Simulation summary

1. a single Mo adatom on Ir(111) under 3% of biaxial compression: transition-state theory on RPBE with r2SCAN+rVV10's prefactor (remark: not checked against measurements) hop frequency per pathway in the easiest direction at 25 °C 69000 s⁻¹, hop frequency per pathway in the easiest direction at 100 °C 2.5e+06 s⁻¹, hop frequency per pathway in the easiest direction at 250 °C 1.4e+08 s⁻¹, hop frequency per pathway in the easiest direction at 400 °C 1.4e+09 s⁻¹
2. SiHI3 on the Ni/Si-terminated (111) surface of NiSi: detailed balance with unit sticking on r2SCAN+rVV10//rev-vdW-DF2 (remark: the same calculation in rev-vdW-DF2 missed its lab check on binding energies) desorption rate constant at 200 °C, log10(k/s⁻¹) 8.7, desorption rate constant at 300 °C, log10(k/s⁻¹) 10.1, desorption rate constant at 400 °C, log10(k/s⁻¹) 11.0
3. Al [Fm-3m, No. 225], cleavage fracture on a (111) plane decorated with Mg_Al substitutional defects, 3.63 Mg atoms/nm² (1 per 4 primitive surface cells), charge-neutral supercell, cleaved between atomic layers 2.30 Å apart: r2SCAN rigid-body separation energy E_sep at a crack opening of 0.25 Å 0.147 J/m2, rigid-body separation energy E_sep at a crack opening of 0.45 Å 0.378 J/m2, rigid-body separation energy E_sep at a crack opening of 0.49 Å 0.428 J/m2, rigid-body separation energy E_sep at a crack opening of 0.65 Å 0.624 J/m2, rigid-body separation energy E_sep at a crack opening of 0.9 Å 0.893 J/m2, rigid-body separation energy E_sep at a crack opening of 1.4 Å 1.270 J/m2
4. α-Al2O3 [R-3c, No. 167], substitutional hydrogen impurity at the oxygen site (HO), defects of charge +1 at 1×10²⁰ cm⁻³, no scattering by free electrons or holes, mean over crystal directions: HSE06 (partly with r2SCAN force constants) + T-matrix and Boltzmann transport (remark: the same calculation in r2SCAN missed its lab check on dopants that give free carriers; the defect's scattering is probably a little low) suppression of the phonon thermal conductivity at room temperature 8.5 %, 300 K thermal resistivity rise due to defects 2.5 m K/kW
5. amorphous HfO2 with 6.7×10¹⁴ F atoms/cm², ligand transfer F* + Si(CH3)3(NMe2) → NMe2* + SiF(CH3)3, which hands NMe2 to a top Hf atom (originally bonded to 5 F and 1 O), 1.19 nm² slab cell: HSE06-D3(BJ)//r2SCAN+rVV10 (remark: not checked against measurements; one patch of a glass that a learned potential made; the surface is metastable, as it has a lower form) energy of adsorption before the reaction step (negative if bound) -1.15 eV, reaction energy from the separated reactants to the adsorbed products, before desorption -0.50 eV, E_rxn for the most stable form of the surface found, isolated reactants to isolated products -0.37 eV
6. polar orthorhombic (Pca21) HfO2 with Al on 6.25% of the cation sites and compensating vacancies on 1.56% of the O sites, with the dopants filling adjacent cation planes in turn, normal to the polar phase's b axis, stress-free, Hf30Al2O63 cell: r2SCAN (remark: not checked against measurements) arithmetic mean of the Voigt and Reuss bulk moduli 191 GPa, isotropic aggregate shear modulus, (G_V + G_R)/2 98 GPa
7. Ru(cyclo[CCHCHCHCH]) adsorbed on Al-terminated RuAl(100): optB88-vdW//rev-vdW-DF2 (remark: the same calculation in rev-vdW-DF2 missed its lab check) formation energy relative to Ru(s), CH4(g) and H2(g) 5.89 eV
8. gaseous Mo(EtCp)(CO)2, name: dicarbonyl(ethylcyclopentadienyl)molybdenum: ωB97M-V//ωB97X-D3(BJ) lowest-energy spin multiplicity 2
9. gaseous GeH2(SiH3), name: dihydrido(silyl)germanium: CCSD(T)//ωB97X-D3(BJ) (remark: not checked against measurements) VIE 8.20 eV, AIE 7.51 eV, electron affinity (vertical) 1.26 eV, EA_adiab 1.98 eV, VDE (anion) 2.66 eV
10. carbon adatom layer on the silicon-terminated (111) surface of TiSi2 in the C54 structure, slab cell with a surface area of 1.36 nm²: rev-vdW-DF2 (remark: not checked against measurements; the surface itself rearranges) average formation energy per adsorbate with respect to CH4 and H2 gases, 5.1 adsorbates/nm² 1.63 eV, average formation energy per adsorbate with respect to CH4 and H2 gases, 6.6 adsorbates/nm² 1.74 eV, average formation energy per adsorbate with respect to CH4 and H2 gases, 10.3 adsorbates/nm² 1.95 eV, average formation energy per adsorbate with respect to CH4 and H2 gases, 11.7 adsorbates/nm² 2.08 eV
11. HfSi [Pnma, No. 62], chlorine interstitial (Cl_i): LAK + defect scattering theory (remark: not checked against measurements; only the initial slope, as a whole at.% may add far less; spin-orbit coupling would change it) isotropic average of the dilute-limit defect resistivity per at.% 61.4 μΩ cm per at.%
12. hydroxylated (111) surface of MgO with 13.1 bridging OH nm⁻², reaction O-H* + HfCl4 → O-HfCl3* + HCl (first ligand exchange), in-plane supercell area 0.91 nm²: HSE06-D3(BJ)//r2SCAN+rVV10 (remark: r2SCAN+rVV10 missed its lab check on barriers) energy barrier measured from the adsorbed state 0.55 eV, E_TS − E(separated reactants) -2.41 eV, barrier for the back reaction of the adsorbed products 0.48 eV
13. conversion of the ring species cyclo[C(CHC)CHCCHCHCH]* to cyclo[C(CHC)CCCHCHCH]* with release of H* onto Ru(10-11): RPBE//rev-vdW-DF2 (remark: not checked against measurements) reaction energy at infinite separation of the adsorbed species -0.17 eV
14. an isolated pair of neutral Zn and Sn atoms, lowest electronic state found, positive if the Sn end is positive: scalar-relativistic r2SCAN electric dipole moment μ(r = 2.2 Å) -1.35 D, electric dipole moment μ(r = 2.4 Å) -1.48 D
15. zinc-blende GaP [F-43m], Mo on Ga's site, charge +1, 2 unpaired electrons, no free-carrier scattering, 1e20 defects/cm³, 300 K, relaxation-time approximation: HSE06 (partly with r2SCAN force constants) + T-matrix and Boltzmann transport (remark: the same calculation in r2SCAN missed its lab check on dopants that give free carriers; the defect's scattering is probably a little low; leaves out scattering by the defect's spin or reorientation; from a small supercell, whose images affect the defect strongly) frequency at which the cumulative κ_L reaches 50% of its total 1.8 THz, phonon MFP Λ at κ_cum/κ_L = 50% 670 nm
16. TiN [Fm-3m, No. 225], ledge along [011] on the (100)-oriented surface, (7 -1 1) vicinal, 10.4 Å terraces, step height 1 layer, no reconstruction, 2nd-lowest-energy edge termination (PBEsol, midpoint μ), min. CN = 3 at Ti, N deficit 0.5 atoms/period vs bulk + terraces, mean of N sites with CN = 5 (r_cut = 2.53 Å): PBEsol z − z_bulk (z along the outward normal of the vicinal surface) 0.05 angstrom, average bond length change relative to bulk -0.4 %
17. gaseous AgCl(PH3): PBE0-D3(BJ) molecular dipole moment 8.38 D, highest occupied molecular orbital eigenvalue, ε_HOMO -7.16 eV, calculated ε_LUMO − ε_HOMO 6.00 eV, vibrational zero-point energy 73.4 kJ/mol, S°(298 K) 317 J/(mol K), harmonic IR peak position of the most intense band 996 cm-1
18. aqueous cleavage of the Si-Si bond of Si(OH)-Si at a corner of a ten-atom cage cut from silicon and capped with H, as on a (111) face (a cluster model of silicon) by HF, associative attack at 1 molar etchant, with 3 more water molecules included explicitly: LC-ωPBE-D3(BJ)/SMD//B3LYP-D4 (remark: this method missed its lab check) Gibbs energy change ΔG for forming the prereaction complex from the separated reactants at 25 °C 18.1 kJ/mol, relative Gibbs energy of intermediate 1 (adduct, 25 °C, separated reactants = 0) 68.3 kJ/mol, ΔG(separated reactants → Int2) at 25 °C, with the bond cleaved and a new substituent on the central atom 104.7 kJ/mol, Gibbs energy ΔG of transition state 3 (involving 2 hydrogen transfers) at 25 °C referenced to the reactants at infinite separation 101.2 kJ/mol, product-complex free energy at 25 °C, referenced to the free reactants -53.2 kJ/mol
19. TiAl [P4/mmm, No. 123], randomly distributed Al vacancies, 24% of Al sites, equivalent to 11.8 per 100 total lattice sites: PBEsol (remark: the lattice partly rebuilt itself on relaxing; a cell changed shape, which a film might not allow) RMS atomic displacement from lattice sites 0.84 angstrom, largest principal strain against the perfect crystal at equal volume (in any cell, uncertain by up to 2 points) 22.8 %
20. H solute at the Σ9 (221)[1-10] STGB in bcc Mo, interstitial, 1.12 solute atoms/nm²: r2SCAN + Landauer transport (remark: this method missed its lab check on pure metals' clean boundaries; may not be converged) solute-induced increase in specific grain boundary resistance 0 fΩ m², specific resistance 0.893 fΩ m², average electron reflection coefficient 51.7 %, specific Landauer conductance (per unit area) 0.5784 ×10¹⁵ S/m²
21. perovskite (CaTiO3)_8 cell with Mg occupying 1 and Ta occupying 2 of the Ti positions, lowest-energy config. found, stress = 0, SG P1, pseudocubic a ≤ b ≤ c: r2SCAN+rVV10 (remark: this method missed its lab check; the cell is polar, so this may be a frozen ferroelectric's response) a-axis soft-mode frequency 83 cm-1, soft-mode wavenumber along b 74 cm-1, ω_soft (E ∥ c) 133 cm-1, fraction of the a-axis ionic permittivity due to the soft mode 0.15, ratio of the soft-mode dielectric strength to the ionic permittivity along b 0.41, fraction of the c-axis ionic permittivity due to the soft mode 0.20
22. isolated neutral Sr–Ru atom pair, b = 0 trajectory on the lowest electronic state found, as a function of relative translational energy: scalar-relativistic CCSD(T) (remark: not checked against measurements) turning-point distance for a collision energy of 1 eV 1.882 angstrom, turning-point distance for a collision energy of 3 eV 1.752 angstrom, turning-point distance for a collision energy of 10 eV 1.575 angstrom, turning-point distance for a collision energy of 30 eV 1.375 angstrom, turning-point distance for a collision energy of 100 eV 1.129 angstrom, turning-point distance for a collision energy of 300 eV 0.906 angstrom
23. aqueous conversion of [YCl(OH)(H2O)6]⁺ (dodecahedral, singlet) to [YCl(OH)(H2O)4]⁺ (octahedral, singlet), reaction balanced with liquid water: ωB97M-V/SMD//B3LYP-D4 with no outer waters (remark: not checked against measurements) change in standard Gibbs free energy at 25 °C 5.7 kJ/mol
24. HfSiO4 [I41/amd, No. 141], silicon vacancy (VSi), charge +1, spin 3/2, about Cs symmetry, nucleus: Si with 5 O at 1.65 to 1.78 Å, part of the defect, 3.28 Å from the atom with the most spin: DD-PBE0 on HSE06 geometries (remark: this charge is never the stable one; a lower, rearranged state exists; the state is in doubt; the ground state is unsure; the isotropic part lacks core polarization) ²⁹Si isotropic hyperfine coupling constant 8.91 MHz, ²⁹Si anisotropic hyperfine parameter b (with A∥ = a + 2b) -0.17 MHz
25. clean m-ZrO2(-111), top Zr atom (originally bonded to 6 O) carrying 3 OCH3 (the surface has 3 H on its O atoms), 1.33 nm² slab cell: r2SCAN+rVV10 (remark: a state may be metastable) Bader charge on Zr 2.69 e, overall QTAIM (Bader) charge of the ligands -2.06 e, outward displacement Δz of the zirconium atom 0.14 angstrom, shortest Zr-surface bond distance, d_min 2.08 angstrom, N_b(Zr–surface), remaining 4
26. amorphous In-Ga-Zn-O (In:Ga:Zn = 3:1:1), O atom (bonded to 3 In at 2.09 to 2.17 Å), sample 1, generated by quenching, no defect introduced: r2SCAN (remark: such values missed their lab check; a learned potential made the glass) ¹⁷O NMR quadrupolar coupling parameter C_Q 4.26 MHz, η_Q 0.45
27. chlorine incorporated in place of oxygen in a low-density amorphous InGaZnO4 network (mass density 5.53 g/cm³), mean of the values at the individual sites: HSE06 (remark: a learned potential made the glass; not checked against measurements; some of its traps are shallow in r2SCAN, and may ionise in a larger cell) charge-state transition level (-1/+1) under the CBM -0.35 eV
28. 4H-SiC(0001) slab with one H adsorbed on every first-layer Si atom, band of the torsion of CH3 bonded to Si (2 modes per cell) at the reacting site after the step Si-H* + SiMe3(NMe2) → Si-SiMe3* + HNMe2, 1.0 nm² per periodic cell: r2SCAN+rVV10 (remark: not checked against measurements; the product may have lower forms; less sure, as it couples to atoms that were held) surface-normal component of the infrared intensity per cell 0.2 km/mol
29. InP [F-43m, No. 216], tensile loading in the [100] direction, uniaxial stress state: r2SCAN tensile Cauchy stress σ at a strain of 1% 0.62 GPa, tensile Cauchy stress σ at a strain of 2.5% 1.58 GPa, tensile Cauchy stress σ at a strain of 5% 3.33 GPa, tensile Cauchy stress σ at a strain of 7.5% 5.19 GPa, tensile Cauchy stress σ at a strain of 10% 7.12 GPa, tensile Cauchy stress σ at a strain of 12.5% 9.11 GPa
30. GaF3(01-12), fivefold site, reaction Ga(hfac)3* → Ga vacancy + Ga(hfac)3(g) at a top Ga atom (originally bonded to 5 F), 2.01 nm² slab cell: HSE06-D3(BJ)//r2SCAN+rVV10 (remark: not checked against measurements; a state may be metastable; crowded by its periodic images) desorption energy of the etching product 1.75 eV
31. dissociation of adsorbed Al(Me-amd)Cl2 into adsorbed AlCl2 and adsorbed Me-amd on the Al/Sc-terminated (111) surface of Al3Sc, Me-amd: N,N'-dimethylacetamidinate: rev-vdW-DF2 (remark: this method puts whole depositions too far uphill; a pose with a barely broken bond is lower) reaction energy at infinite separation of the adsorbed species -0.08 eV
32. V_O near the a-Al2O3/a-InGaZn4O7 interface, z = 1.9 Å into a-Al2O3 (z = 0 at interface 1), bonding neighbors: 4 Al: HSE06 (remark: one site in one model; one charge is only metastable; not converged with the cell's size; a lower structure may be missing; this method missed its lab check; includes rebonding) configuration coordinate displacement ΔQ for the +2/0 transition 11.5 amu^½ Å